Simulation summary

* rhombohedral HfNiY3N5 (R3m): r²SCAN (remark: the magnetic order is undecided) magnetic moment per atom 0.20 μ_B/atom
* cubic Al2PdFe (Fm-3m): r²SCAN magnetic moment per atom 0.00 μ_B/atom
* tetragonal Be2VMg (P4/mmm): r²SCAN magnetic moment per atom 0.00 μ_B/atom
* Mg2AlNbO6 (Pna21): r²SCAN magnetic moment per atom 0.00 μ_B/atom
* hexagonal TbBa5Te3 (P6_3/mmc): r²SCAN (remark: 4f moments left out; the magnetic order is undecided) magnetic moment per atom 0.11 μ_B/atom
* trigonal Al4Ni5CoFe2 (P-3m1): r²SCAN magnetic moment per atom 0.00 μ_B/atom
* rhombohedral Bi2CaTeSe3 (R3m): r²SCAN magnetic moment per atom 0.00 μ_B/atom
* Er2LuC2 (P3m1): r²SCAN (remark: 4f moments left out; the magnetic order is undecided) magnetic moment per atom 0.08 μ_B/atom
* triclinic Ta2Mg2O5 (P-1): r²SCAN magnetic moment per atom 0.00 μ_B/atom
* triclinic VIn2AsSe6 (P-1): r2SCAN+rVV10 (remark: the magnetic order is undecided) magnetic moment per atom 0.20 μ_B/atom
* Co2RhSb3 (Pmn21): r2SCAN+rVV10 (remark: the magnetic order is undecided) magnetic moment per atom 0.48 μ_B/atom
* orthorhombic Sc2S5 (Imm2): r2SCAN+rVV10 magnetic moment per atom 0.00 μ_B/atom